Relaxed structures from a DFT study of Si on C's site at the C core of the basal 90° Shockley partial in SiC (P63mc)

They can include metastable forms and reference structures, such as a clean host or a free molecule. Learned potentials proposed many of the starting structures, and made any amorphous part.

The defect in the dipole's cell (C447Si449, charge -1, net moment 0.9 μB), relaxed in r2SCAN:
896
Lattice="19.5527 -20.1928 -1.5565 17.7566 20.1928 1.5522 0 0 12.3107" pbc="T T T"
C 8.885 -5.511 -0.058
Si 8.921 -2.546 -0.118
C 17.575 -17.966 -0.017
Si 19.367 -17.341 -0.012
C 19.455 -15.448 -0.013
Si 15.942 -14.797 -0.012
Si 21.243 -14.824 -0.015
C 15.974 -12.906 -0.012
C 21.288 -12.919 -0.015
Si 14.21 -12.278 -0.012
Si 19.516 -12.289 -0.013
Si 24.854 -12.305 -0.02
C 14.206 -10.404 -0.012
C 19.522 -10.395 -0.012
C 24.865 -10.393 -0.015
Si 12.431 -9.794 -0.013
Si 17.744 -9.767 -0.011
Si 23.083 -9.753 -0.013
Si 28.432 -9.756 -0.016
C 12.412 -7.92 -0.017
C 17.721 -7.873 -0.01
C 23.075 -7.842 -0.01
C 28.44 -7.828 -0.009
Si 8.882 -7.362 -0.033
Si 14.172 -7.286 -0.01
Si 19.49 -7.241 -0.009
Si 24.857 -7.196 -0.009
Si 30.232 -7.203 -0.017
C 14.132 -5.41 -0.006
C 19.438 -5.351 -0.007
C 24.829 -5.284 -0.004
C 30.258 -5.288 -0.022
Si 10.656 -4.909 -0.016
Si 5.403 -4.82 -0.02
Si 15.877 -4.75 -0.005
Si 21.203 -4.706 -0.009
Si 32.078 -4.689 -0.013
Si 26.618 -4.617 0.03
C 10.672 -3.082 -0.006
C 5.484 -2.93 -0.018
C 15.783 -2.859 0.003
C 21.091 -2.811 -0.011
C 32.159 -2.785 -0.018
Si 14 -2.255 0.006
Si 3.781 -2.239 0.009
Si 19.272 -2.199 -0.005
Si 24.645 -2.116 0.012
Si 30.372 -2.107 -0.03
C 13.828 -0.364 0.042
C 19.065 -0.313 -0.002
C 36.003 -0.306 -0.008
C 26.564 -2.684 0.09
C 4.045 -0.348 0.066
Si 5.928 0.243 0.108
Si 12.043 0.244 0.083
Si 27.171 0.536 0.37
C 8.043 -3.088 1.422
Si 9.387 0.322 1.38
Si 25.082 0.533 1.403
C 20.226 -17.98 1.528
Si 22.032 -17.361 1.531
C 22.118 -15.463 1.526
C 16.807 -15.432 1.525
Si 18.586 -14.81 1.524
Si 23.918 -14.847 1.52
C 13.329 -12.885 1.528
C 18.627 -12.912 1.525
C 23.957 -12.934 1.52
Si 16.861 -12.283 1.526
Si 22.181 -12.294 1.524
C 11.55 -10.414 1.527
C 16.861 -10.399 1.527
C 22.191 -10.391 1.526
C 27.539 -10.402 1.522
Si 9.773 -9.814 1.525
Si 15.086 -9.779 1.528
Si 20.409 -9.761 1.527
Si 25.759 -9.75 1.524
C 9.764 -7.95 1.514
C 15.063 -7.896 1.527
C 20.391 -7.861 1.529
C 25.761 -7.828 1.529
Si 11.53 -7.334 1.531
Si 16.825 -7.258 1.53
Si 22.167 -7.225 1.529
Si 27.547 -7.185 1.534
C 6.242 -5.477 1.519
C 11.511 -5.477 1.538
C 16.775 -5.373 1.533
C 22.12 -5.33 1.531
C 27.555 -5.266 1.546
Si 8.015 -4.92 1.483
Si 13.242 -4.79 1.532
Si 18.529 -4.727 1.532
Si 23.893 -4.675 1.533
Si 29.382 -4.655 1.532
C 2.879 -2.874 1.539
C 13.171 -2.897 1.544
C 18.419 -2.834 1.535
C 23.778 -2.781 1.535
C 29.452 -2.759 1.532
Si 6.362 -2.367 1.534
Si 11.395 -2.314 1.533
Si 16.619 -2.217 1.543
Si 21.943 -2.175 1.533
Si 33.112 -2.173 1.525
C 1.335 -0.318 1.547
C 21.698 -0.293 1.531
C 33.355 -0.283 1.498
Si 19.9 0.327 1.541
Si 35.154 0.337 1.52
Si 29.926 0.395 1.523
C 3.349 2.194 1.547
C 8.958 2.177 1.479
C 19.727 2.22 1.542
Si 5.176 2.798 1.542
Si 10.758 2.786 1.531
Si 16.158 2.823 1.547
Si 21.471 2.863 1.54
Si 31.858 2.892 1.541
C 5.248 4.701 1.534
C 10.694 4.681 1.533
C 16.071 4.714 1.543
C 21.398 4.748 1.545
C 31.923 4.779 1.542
Si 7.053 5.32 1.513
Si 12.474 5.326 1.54
Si 17.84 5.355 1.543
Si 28.429 5.454 1.547
C 7.08 7.24 1.527
C 12.448 7.235 1.541
C 17.799 7.25 1.543
C 23.119 7.279 1.547
C 28.428 7.319 1.543
Si 10.656 7.86 1.538
Si 16.014 7.87 1.543
Si 21.342 7.883 1.544
Si 26.653 7.911 1.548
C 10.658 9.777 1.541
C 16.006 9.765 1.543
C 21.326 9.76 1.542
C 26.644 9.771 1.539
Si 14.228 10.404 1.543
Si 19.556 10.393 1.543
Si 24.867 10.376 1.54
C 24.863 12.242 1.536
C 14.249 12.309 1.546
C 19.567 12.284 1.544
Si 16.037 12.929 1.545
Si 21.342 12.894 1.542
C 16.091 14.822 1.548
C 21.383 14.776 1.543
Si 17.885 15.448 1.548
Si 27.66 -2.092 1.606
C 11.176 -0.416 1.603
C 16.413 -0.331 1.564
Si 3.142 0.304 1.563
Si 14.598 0.287 1.592
C 14.387 2.18 1.553
C 30.083 2.287 1.557
C 24.912 2.385 1.551
Si 26.664 2.989 1.601
C 26.667 4.844 1.573
Si 23.149 5.401 1.551
C 17.996 17.343 1.553
Si 16.249 17.994 1.55
C 28.155 -0.24 1.737
C 6.741 -0.531 1.761
C 8.258 -0.533 2.528
Si 8.803 -2.363 2.925
C 8.879 -5.5 3.036
Si 24.686 -2.12 3.044
C 30.817 -0.25 3.013
C 24.413 -0.237 3.001
Si 22.56 0.359 3.049
Si 32.56 0.361 3.049
Si 7.929 2.761 3
C 7.947 4.671 3.04
C 17.57 -17.965 3.063
Si 19.361 -17.341 3.064
C 19.452 -15.447 3.064
Si 15.952 -14.785 3.065
Si 21.24 -14.822 3.063
C 15.98 -12.899 3.066
C 21.286 -12.918 3.062
Si 14.212 -12.281 3.068
Si 19.514 -12.288 3.065
Si 24.854 -12.305 3.058
C 14.208 -10.407 3.067
C 19.521 -10.395 3.066
C 24.866 -10.393 3.063
Si 12.434 -9.8 3.066
Si 17.743 -9.768 3.067
Si 23.083 -9.753 3.065
Si 28.432 -9.754 3.064
C 12.419 -7.932 3.064
C 17.72 -7.875 3.068
C 23.075 -7.843 3.067
C 28.44 -7.827 3.073
Si 8.883 -7.355 3.054
Si 14.174 -7.286 3.065
Si 19.489 -7.242 3.068
Si 24.857 -7.197 3.068
Si 30.232 -7.203 3.075
C 14.134 -5.408 3.067
C 19.436 -5.352 3.071
C 24.832 -5.288 3.069
C 30.26 -5.288 3.083
Si 5.4 -4.825 3.067
Si 10.615 -4.84 3.054
Si 15.876 -4.748 3.072
Si 21.201 -4.708 3.07
Si 32.084 -4.697 3.073
Si 26.621 -4.62 3.075
C 5.481 -2.947 3.076
C 10.57 -2.944 3.061
C 15.776 -2.854 3.079
C 21.085 -2.816 3.071
C 32.178 -2.804 3.077
C 26.572 -2.688 3.078
Si 3.773 -2.248 3.079
Si 13.985 -2.248 3.087
Si 19.27 -2.2 3.075
Si 30.41 -2.111 3.068
C 3.961 -0.351 3.105
C 13.721 -0.364 3.144
C 19.057 -0.315 3.075
C 35.99 -0.303 3.071
Si 5.754 0.243 3.141
Si 0.492 0.323 3.088
Si 17.26 0.311 3.089
C 6.063 2.138 3.068
C 11.668 2.124 3.093
C 17.075 2.205 3.083
C 22.357 2.246 3.081
C 32.708 2.254 3.074
C 27.527 2.375 3.148
Si 13.458 2.786 3.093
Si 18.829 2.843 3.079
Si 24.073 2.928 3.101
Si 34.485 2.87 3.074
Si 29.278 2.996 3.091
C 13.38 4.686 3.081
C 18.743 4.73 3.081
C 24.032 4.799 3.101
C 29.302 4.849 3.082
Si 9.756 5.291 3.069
Si 15.159 5.337 3.083
Si 20.503 5.372 3.082
Si 25.785 5.441 3.107
Si 31.074 5.433 3.081
C 9.76 7.218 3.076
C 15.124 7.24 3.082
C 20.464 7.26 3.083
C 25.771 7.308 3.091
Si 7.978 7.871 3.07
Si 13.335 7.864 3.082
Si 18.684 7.877 3.082
Si 23.995 7.899 3.086
Si 29.314 7.915 3.082
C 13.332 9.77 3.083
C 18.671 9.763 3.082
C 23.982 9.764 3.08
Si 11.552 10.422 3.081
Si 16.897 10.399 3.082
Si 22.208 10.383 3.081
C 11.566 12.345 3.084
C 16.915 12.296 3.084
C 22.21 12.261 3.08
Si 18.695 12.916 3.083
Si 23.982 12.853 3.075
Si 13.364 12.952 3.083
C 18.747 14.804 3.085
C 13.408 14.851 3.084
Si 20.532 15.425 3.084
Si 15.217 15.466 3.086
C 15.321 17.363 3.086
Si 18.902 17.98 3.092
Si 11.847 0.221 3.194
Si 27.877 0.563 3.443
Si 8.308 0.217 4.323
C 8.049 -3.009 4.51
Si 29.968 0.539 4.471
C 8.783 2.088 4.515
C 20.222 -17.978 4.602
Si 22.028 -17.356 4.605
C 22.116 -15.46 4.6
C 16.806 -15.435 4.604
Si 18.586 -14.811 4.605
Si 23.913 -14.845 4.594
C 13.326 -12.892 4.607
C 18.627 -12.912 4.605
C 23.955 -12.932 4.596
Si 16.861 -12.283 4.606
Si 22.179 -12.293 4.601
C 11.551 -10.415 4.605
C 16.861 -10.398 4.606
C 22.191 -10.391 4.604
C 27.539 -10.401 4.599
Si 9.775 -9.815 4.602
Si 15.086 -9.777 4.605
Si 20.409 -9.761 4.605
Si 25.759 -9.748 4.602
C 9.767 -7.954 4.59
C 15.063 -7.892 4.606
C 20.393 -7.859 4.607
C 25.759 -7.826 4.607
Si 11.529 -7.326 4.593
Si 16.825 -7.257 4.607
Si 22.17 -7.222 4.607
Si 27.543 -7.176 4.612
C 6.252 -5.469 4.598
C 11.507 -5.461 4.587
C 16.773 -5.372 4.61
C 22.127 -5.324 4.608
C 27.533 -5.243 4.625
Si 8.016 -4.872 4.564
Si 13.248 -4.799 4.605
Si 18.528 -4.727 4.61
Si 23.904 -4.668 4.606
Si 29.337 -4.604 4.608
C 2.875 -2.87 4.616
C 13.182 -2.918 4.614
C 18.416 -2.834 4.613
C 23.813 -2.766 4.599
C 29.335 -2.631 4.604
Si 11.413 -2.366 4.629
Si 6.362 -2.302 4.61
Si 16.617 -2.217 4.618
Si 21.955 -2.173 4.602
Si 33.122 -2.174 4.607
C 1.342 -0.319 4.633
C 16.418 -0.33 4.626
C 21.701 -0.293 4.579
C 33.354 -0.284 4.604
Si 14.608 0.288 4.643
Si 19.903 0.327 4.601
Si 35.151 0.338 4.613
Si 25.121 0.386 4.6
C 3.357 2.191 4.629
C 14.404 2.182 4.625
C 19.724 2.22 4.616
C 24.959 2.284 4.632
C 30.141 2.389 4.62
Si 10.679 2.688 4.603
Si 5.19 2.789 4.625
Si 16.166 2.826 4.622
Si 21.466 2.864 4.617
Si 31.893 2.935 4.616
C 10.653 4.624 4.612
C 5.252 4.696 4.614
C 16.075 4.715 4.62
C 21.396 4.75 4.621
C 26.665 4.831 4.649
C 31.942 4.807 4.618
Si 7.056 5.312 4.593
Si 12.452 5.299 4.617
Si 17.843 5.356 4.62
Si 23.143 5.414 4.627
Si 28.429 5.444 4.631
C 7.08 7.236 4.607
C 12.437 7.219 4.618
C 17.801 7.251 4.621
C 23.115 7.287 4.625
C 28.428 7.313 4.623
Si 10.653 7.86 4.615
Si 16.015 7.871 4.62
Si 21.34 7.887 4.622
Si 26.654 7.909 4.627
C 10.657 9.778 4.619
C 16.006 9.765 4.621
C 21.325 9.762 4.621
C 26.644 9.769 4.618
Si 14.228 10.406 4.621
Si 19.555 10.394 4.621
Si 24.868 10.377 4.619
C 24.865 12.246 4.614
C 14.248 12.312 4.622
C 19.567 12.283 4.622
Si 16.037 12.93 4.622
Si 21.341 12.893 4.62
C 16.09 14.823 4.624
C 21.38 14.773 4.621
Si 17.885 15.45 4.624
C 17.994 17.346 4.628
Si 16.245 17.995 4.626
Si 27.381 -2.065 4.673
C 6.564 -0.405 4.692
Si 3.157 0.3 4.656
Si 26.671 2.971 4.675
C 11.029 -0.534 4.832
C 26.894 -0.233 4.798
C 9.486 -0.548 5.511
Si 8.968 -2.384 5.981
C 17.575 -17.966 6.139
Si 19.366 -17.342 6.144
C 19.455 -15.449 6.143
Si 15.943 -14.797 6.143
Si 21.243 -14.824 6.142
C 15.974 -12.906 6.143
C 21.287 -12.919 6.141
Si 14.21 -12.278 6.143
Si 19.516 -12.289 6.143
Si 24.852 -12.302 6.134
C 14.206 -10.403 6.143
C 19.522 -10.395 6.143
C 24.864 -10.391 6.14
Si 12.431 -9.793 6.143
Si 17.744 -9.767 6.144
Si 23.083 -9.752 6.142
Si 28.432 -9.755 6.139
C 12.412 -7.918 6.14
C 17.722 -7.874 6.145
C 23.075 -7.842 6.145
C 28.44 -7.828 6.146
Si 8.882 -7.357 6.124
Si 14.172 -7.284 6.145
Si 19.491 -7.241 6.146
Si 24.857 -7.196 6.146
Si 30.232 -7.203 6.138
C 8.887 -5.506 6.099
C 14.13 -5.406 6.148
C 19.439 -5.351 6.147
C 30.258 -5.288 6.134
Si 10.642 -4.887 6.14
Si 5.398 -4.82 6.132
Si 15.876 -4.749 6.15
Si 21.204 -4.706 6.146
Si 32.078 -4.689 6.143
C 5.469 -2.939 6.128
C 21.092 -2.811 6.144
C 32.159 -2.785 6.137
Si 19.274 -2.198 6.149
Si 30.372 -2.107 6.125
C 24.237 -0.262 6.104
C 35.998 -0.306 6.145
C 30.638 -0.217 6.078
Si 22.494 0.35 6.129
Si 32.494 0.371 6.123
C 11.69 2.123 6.143
Si 7.94 2.733 6.095
C 7.952 4.657 6.127
Si 9.756 5.29 6.146
Si 7.978 7.874 6.146
C 24.829 -5.284 6.152
Si 26.618 -4.617 6.186
C 10.649 -3.055 6.151
C 15.777 -2.858 6.156
C 26.565 -2.684 6.246
Si 13.991 -2.254 6.16
Si 3.77 -2.24 6.159
Si 24.645 -2.116 6.167
C 13.793 -0.365 6.182
C 4.017 -0.347 6.213
C 19.07 -0.313 6.15
Si 11.993 0.229 6.225
Si 0.481 0.325 6.159
Si 17.26 0.311 6.162
C 6.084 2.144 6.178
C 17.075 2.204 6.162
C 22.348 2.245 6.152
C 32.697 2.255 6.153
C 27.516 2.353 6.226
Si 13.469 2.796 6.153
Si 18.83 2.841 6.158
Si 24.068 2.932 6.154
Si 29.271 2.945 6.175
Si 34.48 2.865 6.155
C 13.384 4.691 6.156
C 18.744 4.729 6.159
C 24.03 4.801 6.159
C 29.295 4.818 6.168
Si 15.162 5.339 6.156
Si 20.503 5.371 6.161
Si 25.785 5.439 6.181
Si 31.067 5.421 6.159
C 9.759 7.218 6.152
C 15.125 7.241 6.158
C 20.464 7.26 6.161
C 25.77 7.306 6.168
Si 13.335 7.862 6.156
Si 18.684 7.877 6.16
Si 23.995 7.899 6.164
Si 29.314 7.915 6.16
C 13.333 9.767 6.158
C 18.671 9.763 6.16
C 23.983 9.765 6.159
Si 11.554 10.418 6.158
Si 16.897 10.398 6.16
Si 22.21 10.386 6.159
C 11.572 12.334 6.162
C 16.914 12.296 6.161
C 22.214 12.265 6.158
Si 13.366 12.949 6.163
Si 18.695 12.916 6.161
Si 23.989 12.86 6.153
C 13.413 14.847 6.166
C 18.746 14.805 6.162
Si 20.53 15.427 6.161
Si 15.219 15.466 6.164
C 15.327 17.362 6.166
Si 18.9 17.98 6.17
Si 5.88 0.246 6.261
Si 27.171 0.536 6.525
Si 9.402 0.222 7.33
C 8.058 -3.025 7.526
Si 8.024 -4.876 7.617
Si 25.082 0.533 7.559
C 8.969 2.118 7.567
C 20.226 -17.981 7.686
Si 22.032 -17.363 7.687
C 22.119 -15.465 7.682
C 16.807 -15.433 7.681
Si 18.586 -14.811 7.68
Si 23.918 -14.848 7.675
C 13.329 -12.885 7.683
C 18.627 -12.912 7.681
C 23.957 -12.934 7.676
Si 16.861 -12.284 7.681
Si 22.181 -12.294 7.68
C 11.55 -10.414 7.682
C 16.862 -10.399 7.682
C 22.191 -10.392 7.681
C 27.539 -10.402 7.678
Si 9.774 -9.812 7.68
Si 15.087 -9.779 7.682
Si 20.409 -9.762 7.683
Si 25.759 -9.75 7.68
C 9.765 -7.948 7.668
C 15.065 -7.896 7.681
C 20.391 -7.861 7.684
C 25.761 -7.828 7.684
Si 11.529 -7.325 7.684
Si 16.826 -7.258 7.684
Si 22.167 -7.225 7.684
Si 27.547 -7.185 7.689
C 6.251 -5.46 7.671
C 11.507 -5.462 7.689
C 16.776 -5.373 7.686
C 22.12 -5.33 7.686
C 27.555 -5.266 7.701
Si 13.242 -4.787 7.687
Si 18.53 -4.727 7.686
Si 23.893 -4.675 7.689
Si 29.382 -4.655 7.687
C 2.872 -2.877 7.691
C 13.167 -2.896 7.699
C 18.421 -2.834 7.688
C 23.779 -2.781 7.691
C 29.452 -2.759 7.687
Si 6.345 -2.369 7.666
Si 11.392 -2.307 7.687
Si 16.621 -2.217 7.693
Si 21.943 -2.175 7.688
Si 33.112 -2.173 7.681
C 1.318 -0.319 7.698
C 16.418 -0.331 7.704
C 21.698 -0.293 7.686
C 33.355 -0.283 7.654
Si 3.115 0.305 7.708
Si 14.607 0.287 7.724
Si 19.901 0.327 7.695
Si 35.154 0.337 7.676
Si 29.926 0.395 7.679
C 3.341 2.195 7.7
C 14.391 2.181 7.702
C 19.728 2.22 7.697
C 30.083 2.287 7.712
C 24.912 2.385 7.706
Si 5.167 2.803 7.688
Si 10.756 2.766 7.671
Si 16.16 2.824 7.699
Si 21.472 2.863 7.695
Si 31.859 2.892 7.697
C 5.244 4.706 7.687
C 10.69 4.669 7.686
C 16.071 4.715 7.697
C 21.398 4.748 7.7
C 26.667 4.844 7.729
C 31.923 4.778 7.697
Si 7.047 5.329 7.657
Si 12.471 5.321 7.694
Si 17.841 5.355 7.698
Si 23.149 5.401 7.706
Si 28.429 5.454 7.703
C 7.077 7.246 7.678
C 12.446 7.231 7.696
C 17.799 7.25 7.698
C 23.119 7.28 7.703
C 28.428 7.319 7.698
Si 10.655 7.86 7.692
Si 16.014 7.87 7.698
Si 21.342 7.885 7.7
Si 26.653 7.911 7.704
C 10.658 9.777 7.696
C 16.006 9.764 7.698
C 21.327 9.762 7.698
C 26.643 9.771 7.695
Si 14.228 10.403 7.698
Si 19.556 10.394 7.698
Si 24.867 10.379 7.696
C 24.865 12.246 7.691
C 14.248 12.309 7.701
C 19.567 12.283 7.699
Si 16.036 12.929 7.701
Si 21.342 12.894 7.697
C 16.09 14.822 7.703
C 21.38 14.774 7.697
Si 17.884 15.448 7.702
C 17.993 17.342 7.706
Si 16.247 17.994 7.704
Si 27.66 -2.092 7.762
C 11.154 -0.416 7.751
Si 26.664 2.989 7.757
C 6.668 -0.527 7.855
C 28.155 -0.24 7.892
C 8.17 -0.506 8.505
Si 8.781 -2.331 9.075
Si 7.928 2.775 9.111
C 17.571 -17.966 9.219
Si 19.363 -17.342 9.221
C 19.453 -15.448 9.22
Si 15.952 -14.785 9.221
Si 21.242 -14.823 9.22
C 15.98 -12.899 9.222
C 21.286 -12.919 9.218
Si 14.212 -12.28 9.223
Si 19.515 -12.289 9.22
Si 24.856 -12.307 9.213
C 14.208 -10.407 9.222
C 19.521 -10.395 9.221
C 24.866 -10.394 9.218
Si 12.434 -9.799 9.22
Si 17.743 -9.768 9.222
Si 23.084 -9.754 9.22
Si 28.432 -9.756 9.219
C 12.419 -7.931 9.214
C 17.72 -7.875 9.223
C 23.075 -7.843 9.223
C 28.44 -7.828 9.229
Si 8.882 -7.348 9.201
Si 14.175 -7.288 9.218
Si 19.489 -7.242 9.224
Si 24.857 -7.198 9.223
Si 30.232 -7.204 9.23
C 8.877 -5.491 9.174
C 14.138 -5.412 9.217
C 19.437 -5.353 9.226
C 24.831 -5.288 9.224
C 30.26 -5.288 9.238
Si 5.398 -4.824 9.219
Si 10.611 -4.827 9.209
Si 15.879 -4.749 9.225
Si 21.201 -4.708 9.225
Si 32.084 -4.697 9.229
Si 26.621 -4.62 9.23
C 5.476 -2.947 9.221
C 10.562 -2.924 9.219
C 15.784 -2.856 9.23
C 21.085 -2.816 9.226
C 32.178 -2.804 9.232
C 26.572 -2.688 9.233
Si 3.764 -2.253 9.229
Si 13.998 -2.248 9.236
Si 19.27 -2.2 9.229
Si 24.685 -2.12 9.2
Si 30.41 -2.111 9.224
C 3.919 -0.356 9.248
C 19.055 -0.316 9.227
C 30.817 -0.25 9.169
C 35.99 -0.304 9.228
C 24.413 -0.237 9.156
Si 0.491 0.322 9.246
Si 17.259 0.31 9.239
Si 22.558 0.359 9.205
Si 32.56 0.361 9.205
C 6.055 2.134 9.21
C 11.676 2.123 9.236
C 17.074 2.204 9.237
C 22.356 2.245 9.236
C 32.709 2.254 9.23
Si 13.461 2.789 9.243
Si 18.828 2.843 9.234
Si 34.485 2.87 9.23
Si 29.278 2.996 9.247
C 7.946 4.68 9.17
C 13.382 4.687 9.235
C 18.743 4.73 9.236
C 29.302 4.849 9.237
Si 9.758 5.291 9.218
Si 15.16 5.338 9.237
Si 20.502 5.372 9.238
Si 31.074 5.433 9.236
C 9.761 7.218 9.23
C 15.124 7.241 9.237
C 20.464 7.26 9.238
C 25.771 7.307 9.247
Si 7.978 7.87 9.224
Si 13.334 7.863 9.237
Si 18.684 7.877 9.237
Si 23.995 7.9 9.241
Si 29.313 7.915 9.237
C 13.331 9.769 9.238
C 18.671 9.763 9.237
C 23.982 9.766 9.235
Si 11.552 10.422 9.236
Si 16.897 10.398 9.237
Si 22.21 10.387 9.236
C 11.566 12.345 9.24
C 16.915 12.295 9.239
C 22.214 12.266 9.235
Si 18.695 12.916 9.238
Si 23.988 12.864 9.23
Si 13.364 12.952 9.238
C 18.745 14.804 9.24
C 13.408 14.851 9.239
Si 20.529 15.423 9.237
Si 15.217 15.466 9.241
C 15.321 17.363 9.242
Si 18.896 17.979 9.245
C 13.763 -0.362 9.266
Si 5.689 0.236 9.258
Si 11.919 0.225 9.305
C 27.527 2.375 9.303
Si 24.073 2.928 9.256
C 24.032 4.799 9.256
Si 25.785 5.441 9.262
Si 27.877 0.563 9.598
Si 8.16 0.326 10.21
C 8.025 -3.044 10.647
Si 29.968 0.539 10.626
C 8.768 2.154 10.637
C 9.765 -7.951 10.741
Si 11.529 -7.329 10.743
C 11.511 -5.465 10.734
Si 8.004 -4.893 10.703
C 21.698 -0.293 10.735
Si 10.684 2.692 10.745
Si 7.06 5.306 10.744
C 20.226 -17.978 10.759
Si 22.033 -17.358 10.763
C 22.119 -15.462 10.756
C 16.806 -15.435 10.76
Si 18.586 -14.81 10.76
Si 23.918 -14.849 10.75
C 13.325 -12.892 10.762
C 18.627 -12.912 10.76
C 23.957 -12.935 10.751
Si 16.861 -12.283 10.761
Si 22.181 -12.295 10.756
C 11.551 -10.414 10.759
C 16.861 -10.398 10.761
C 22.192 -10.392 10.759
C 27.539 -10.403 10.755
Si 9.774 -9.814 10.755
Si 15.086 -9.777 10.76
Si 20.41 -9.761 10.76
Si 25.759 -9.75 10.758
C 15.063 -7.893 10.76
C 20.393 -7.859 10.762
C 25.76 -7.827 10.763
Si 16.825 -7.258 10.762
Si 22.17 -7.222 10.762
Si 27.543 -7.176 10.767
C 6.243 -5.479 10.752
C 16.774 -5.373 10.765
C 22.126 -5.324 10.764
C 27.533 -5.243 10.78
Si 13.257 -4.806 10.758
Si 18.529 -4.727 10.765
Si 23.904 -4.668 10.762
Si 29.337 -4.604 10.764
C 2.881 -2.87 10.775
C 13.206 -2.933 10.765
C 18.418 -2.835 10.768
C 23.812 -2.766 10.754
C 29.335 -2.631 10.76
Si 11.447 -2.375 10.777
Si 6.358 -2.304 10.753
Si 16.62 -2.219 10.773
Si 21.954 -2.173 10.758
Si 33.123 -2.174 10.763
Si 27.381 -2.065 10.828
C 6.521 -0.402 10.793
C 1.345 -0.32 10.795
C 16.423 -0.332 10.779
C 33.355 -0.284 10.761
Si 3.16 0.298 10.819
Si 14.617 0.287 10.794
Si 19.898 0.326 10.757
Si 35.153 0.338 10.771
Si 25.121 0.386 10.755
C 3.362 2.187 10.786
C 14.401 2.182 10.78
C 19.722 2.219 10.772
C 24.959 2.284 10.788
C 30.141 2.389 10.775
Si 5.197 2.783 10.78
Si 16.165 2.825 10.777
Si 21.464 2.863 10.772
Si 31.893 2.935 10.772
Si 26.67 2.971 10.83
C 10.656 4.627 10.764
C 5.256 4.69 10.768
C 16.075 4.715 10.775
C 21.395 4.749 10.776
C 26.664 4.831 10.804
C 31.942 4.807 10.773
Si 12.454 5.301 10.771
Si 17.843 5.356 10.775
Si 23.142 5.413 10.782
Si 28.429 5.444 10.786
C 7.082 7.232 10.76
C 12.438 7.22 10.773
C 17.801 7.251 10.776
C 23.115 7.287 10.78
C 28.428 7.313 10.779
Si 10.654 7.861 10.77
Si 16.015 7.871 10.775
Si 21.34 7.887 10.777
Si 26.653 7.91 10.782
C 10.658 9.778 10.774
C 16.006 9.765 10.776
C 21.325 9.763 10.775
C 26.644 9.77 10.772
Si 14.228 10.406 10.775
Si 19.555 10.394 10.776
Si 24.868 10.379 10.773
C 24.865 12.249 10.768
C 14.248 12.312 10.777
C 19.566 12.283 10.776
Si 16.037 12.93 10.778
Si 21.341 12.893 10.775
C 16.09 14.823 10.779
C 21.379 14.773 10.775
Si 17.885 15.45 10.78
C 17.994 17.346 10.786
Si 16.245 17.995 10.783
C 11.276 -0.525 10.903
C 26.894 -0.233 10.954
Si 9.552 -0.478 11.606
C 30.638 -0.217 12.233
C 24.236 -0.262 12.259
Si 0.488 0.324 12.32
Si 17.253 0.31 12.323
Si 22.493 0.35 12.285
Si 32.494 0.372 12.279
C 6.098 2.14 12.337
C 11.687 2.13 12.304
C 17.071 2.203 12.319
C 22.347 2.245 12.307
C 32.696 2.255 12.309
Si 7.944 2.738 12.258
Si 13.468 2.801 12.31
Si 18.828 2.84 12.314
Si 24.067 2.932 12.31
Si 29.271 2.945 12.33
Si 34.479 2.866 12.311
C 7.956 4.66 12.286
C 13.385 4.694 12.312
C 18.743 4.728 12.315
C 24.03 4.801 12.314
C 29.295 4.818 12.323
Si 9.759 5.292 12.3
Si 15.163 5.341 12.312
Si 20.502 5.37 12.316
Si 25.785 5.439 12.336
Si 31.066 5.421 12.314
C 9.761 7.218 12.307
C 15.126 7.242 12.313
C 20.464 7.259 12.316
C 25.77 7.306 12.323
Si 7.979 7.87 12.302
Si 13.336 7.863 12.311
Si 18.684 7.877 12.315
Si 23.995 7.899 12.318
Si 29.314 7.916 12.315
C 13.333 9.768 12.313
C 18.671 9.763 12.315
C 23.982 9.765 12.313
Si 11.554 10.418 12.313
Si 16.897 10.399 12.315
Si 22.208 10.384 12.314
C 11.572 12.334 12.317
C 16.915 12.296 12.316
C 22.21 12.261 12.313
Si 13.366 12.949 12.318
Si 18.695 12.917 12.316
Si 23.984 12.854 12.309
C 13.414 14.847 12.321
C 18.747 14.806 12.318
Si 20.532 15.427 12.318
Si 15.22 15.466 12.32
C 15.328 17.362 12.323
Si 18.903 17.979 12.329
C 27.516 2.353 12.381
